Hf2CoSn3 in Cmmm | LDA (VWN) | density of states within about 0.2 eV of the Fermi level 0.857 states/eV per atom